DFT results

Within LAK, InB3N2As2 (R3m) is found to have a density of states N(E) averaged over approximately E$_F$ ± 0.2 eV of 0.068 states/eV per atom.
Within DFT (PBEsol), rhombohedral NiRu intermetallic (R$\bar{3}$m) is found to have a density of states N(E) averaged over approximately E$_F$ ± 0.2 eV of 1.458 states/eV per atom and a ⟨v$_F$⟩ of 3.159 10⁵ m/s.
A sheet of WRe2S6 was studied in DFT (PBE), where its density of states N(E) averaged over approximately E$_F$ ± 0.2 eV equals 0.828 states/eV per atom.
Within DFT (PBE), ZnCu2 (I4/mmm) (+2% biaxial strain in the (001) plane, other dimensions held) is found to have a density of states N(E) averaged over approximately E$_F$ ± 0.2 eV of 0.310 states/eV per atom, a ⟨v$_F$⟩ of 10.98 10⁵ m/s and a ⟨σ$_∥$⟩ (tension positive) of 4.404 GPa.
Within PBE+D3(BJ), trigonal CuIn intermetallic (P3m1) is found to have a density of states N(E) averaged over approximately E$_F$ ± 0.2 eV of 0.364 states/eV per atom and a ⟨v$_F$⟩ of 8.930 10⁵ m/s.
Within BLYP, monoclinic Co$_2$Pt$_2$PdNi intermetallic (C2/m) is found to have a density of states N(E) averaged over approximately E$_F$ ± 0.2 eV of 1.099 states/eV per atom, a spin polarisation near the Fermi level of -62.73 % and a maximum spin magnetic moment on a single atom of 1.900 Bohr magnetons.
Heusler InAg$_2$Li (ε_[111] = +2%, uniaxial) was studied in RPBE, where its density of states N(E) averaged over approximately E$_F$ ± 0.2 eV equals 0.281 states/eV per atom and its ⟨v$_F$⟩ equals 12.27 10⁵ m/s.
Within DFT (PBEsol), orthorhombic zirconium tantalum titanium silicide ZrTaTi$_2$Si$_4$ (Cmmm) (ε_[100] = +1%, uniaxial) is found to have a density of states N(E) averaged over approximately E$_F$ ± 0.2 eV of 0.575 states/eV per atom, a ΔE vs. the undeformed cell of 0.634 meV/atom and a σ (uniaxial, tension positive) of 1.535 GPa.
Within PBE+D3(BJ), trigonal GaTlSeTe (P$\bar{3}$m1) is found to have a density of states N(E) averaged over approximately E$_F$ ± 0.2 eV of 0.117 states/eV per atom.
Within DFT (PBEsol), trigonal ZrHfCN (P3m1) is found to have a density of states N(E) averaged over approximately E$_F$ ± 0.2 eV of 0.315 states/eV per atom, a ⟨v$_F$⟩ of 5.113 10⁵ m/s, a Hill-averaged shear modulus G$_H$ of 158.6 GPa, a modulus of elasticity (Hill average) of 393.4 GPa, a c$_{11}$ of 483.9 GPa and a c$_{12}$ of 154.4 GPa.
orthorhombic lead silicide Pb$_2$Si (Imm2) (ε_[100] = +1.5%, uniaxial) was studied in r2SCAN meta-GGA, where its density of states N(E) averaged over approximately E$_F$ ± 0.2 eV equals 0.173 states/eV per atom, its ΔE vs. the undeformed cell equals 1.014 meV/atom and its σ (uniaxial, tension positive) equals 0.687 GPa.
IrNi2CuAl2 (P-4m2) was studied in DFT (PBEsol) (remark: doubtful), where its density of states N(E) averaged over approximately E$_F$ ± 0.2 eV equals 0.651 states/eV per atom.
rock salt VC (Fm$\bar{3}$m) was studied in rSCAN, where its density of states N(E) averaged over approximately E$_F$ ± 0.2 eV equals 0.541 states/eV per atom and its ⟨v$_F$⟩ equals 4.869 10⁵ m/s.
Within DFT (PBE), a sheet of MoReSe4 (+1.6% uniaxial strain in its plane, at right angles to a shortest lattice vector) is found to have a density of states N(E) averaged over approximately E$_F$ ± 0.2 eV of 0.480 states/eV per atom, a ΔE vs. the undeformed cell of 1.715 meV/atom and an in-plane uniaxial stress (+ tensile, − compressive) of 1.241 N/m.
monoclinic GaB$_3$N$_2$P$_2$ (Cm) was studied in revPBE+D3(BJ), where its density of states N(E) averaged over approximately E$_F$ ± 0.2 eV equals 0.160 states/eV per atom.
delta-TiN was studied in revPBE, where its density of states N(E) averaged over approximately E$_F$ ± 0.2 eV equals 0.435 states/eV per atom, its ⟨v$_F$⟩ equals 6.888 10⁵ m/s, its direction-averaged ω$_p$ equals 7.562 eV and its (ρλ)_avg over directions equals 6.112 10⁻¹⁶ Ω m². As measured, it has a plasma energy of 7 eV.
rhombohedral vanadium aluminum oxide VAlO$_3$ (R$\bar{3}$) (-4.5% (0001) biaxial strain) was studied in LAK, where its density of states N(E) averaged over approximately E$_F$ ± 0.2 eV equals 0.247 states/eV per atom, its spin polarisation near the Fermi level equals 100 % and its maximum spin magnetic moment on a single atom equals 1.828 Bohr magnetons.
ScFeRh (Imma) (+1.5% biaxial strain in the (001) plane) was studied in DFT (PBE), where its density of states N(E) averaged over approximately E$_F$ ± 0.2 eV equals 0.830 states/eV per atom, its spin polarisation near the Fermi level equals 0.77 %, its maximum spin magnetic moment on a single atom equals 2.264 Bohr magnetons, its ΔE vs. the undeformed cell equals 3.683 meV/atom and its ⟨σ$_∥$⟩ (tension positive) equals 2.616 GPa.
Within DFT (PBEsol), MnCo3PbSn3 (R3) is found to have a density of states N(E) averaged over approximately E$_F$ ± 0.2 eV of 0.831 states/eV per atom, a spin polarisation near the Fermi level of -49.72 % and a maximum spin magnetic moment on a single atom of 2.478 Bohr magnetons.
WMoO6 (P4/mmm) was studied in DFT (PBEsol) (remark: doubtful), where its density of states N(E) averaged over approximately E$_F$ ± 0.2 eV equals 0.087 states/eV per atom.
hcp Ru (P63/mmc) was studied in PBEsol+SOC, where its density of states N(E) averaged over approximately E$_F$ ± 0.2 eV equals 0.770 states/eV per atom and its ⟨v$_F$⟩ equals 6.978 10⁵ m/s.
hexagonal Co$_3$NiCu$_3$Zn intermetallic (P$\bar{6}$m2) (under 4 GPa pressure) was studied in DFT (PBEsol), where its density of states N(E) averaged over approximately E$_F$ ± 0.2 eV equals 0.803 states/eV per atom, its spin polarisation near the Fermi level equals -52.24 % and its maximum spin magnetic moment on a single atom equals 1.509 Bohr magnetons.
rock salt ScS (+1.5% (110) biaxial strain) was studied in DFT (PBE), where its density of states N(E) averaged over approximately E$_F$ ± 0.2 eV equals 0.551 states/eV per atom, its ⟨v$_F$⟩ equals 6.920 10⁵ m/s, its ΔE vs. the undeformed cell equals 4.240 meV/atom and its ⟨σ$_∥$⟩ (tension positive) equals 2.573 GPa.
Within r2SCAN meta-GGA, orthorhombic V$_2$TaCN$_2$ (Amm2) is found to have a density of states N(E) averaged over approximately E$_F$ ± 0.2 eV of 0.585 states/eV per atom.
ilmenite BiAgO$_3$ (-0.8% (0001) biaxial strain) was studied in DFT (PBE) (remark: doubtful), where its density of states N(E) averaged over approximately E$_F$ ± 0.2 eV equals 0.221 states/eV per atom.
monoclinic sodium manganese tin telluride Na$_2$MnSnTe$_4$ (Cm) (+5.4% [010]/[100] shear strain) was studied in DFT (PBE), where its density of states N(E) averaged over approximately E$_F$ ± 0.2 eV equals 0.441 states/eV per atom, its spin polarisation near the Fermi level equals 33.71 %, its maximum spin magnetic moment on a single atom equals 3.614 Bohr magnetons, its ΔE vs. the undeformed cell equals 2.309 meV/atom and its σ$_{shear}$ equals 0.439 GPa.
Within PW91, Ti2Mo2CN (I-4m2) (+2.4% biaxial strain in the (100) plane) is found to have a density of states N(E) averaged over approximately E$_F$ ± 0.2 eV of 0.798 states/eV per atom.
rock salt ScN (Fm$\bar{3}$m) was studied in AM05+SOC, where its density of states N(E) averaged over approximately E$_F$ ± 0.2 eV equals 0.026 states/eV per atom.
Within DFT (PBE), tetragonal lanthanum manganese aluminum oxide La$_2$MnAlO$_6$ (P4/mmm) is found to have a density of states N(E) averaged over approximately E$_F$ ± 0.2 eV of 0.111 states/eV per atom and a maximum spin magnetic moment on a single atom of 3.588 Bohr magnetons.
Within DFT (PBEsol), monoclinic Fe$_5$Co$_3$ intermetallic (C2/m) is found to have a density of states N(E) averaged over approximately E$_F$ ± 0.2 eV of 0.744 states/eV per atom, a spin polarisation near the Fermi level of -42.72 % and a maximum spin magnetic moment on a single atom of 2.529 Bohr magnetons.
Within PBE+D3(BJ), hexagonal vanadium rhenium selenide VReSe$_4$ (P$\bar{6}$m2) (fixed MoReSe$_4$ cell) is found to have a density of states N(E) averaged over approximately E$_F$ ± 0.2 eV of 0.804 states/eV per atom, a spin polarisation near the Fermi level of -6.82 % and a maximum spin magnetic moment on a single atom of 0.631 Bohr magnetons.
Within DFT (PBE), face-centered tetragonal In (under biaxial strain of +3.6% in the (001) plane, other dimensions fixed) is found to have a density of states N(E) averaged over approximately E$_F$ ± 0.2 eV of 0.503 states/eV per atom, a ⟨v$_F$⟩ of 13.26 10⁵ m/s and a ⟨σ$_∥$⟩ (tension positive) of 2.268 GPa.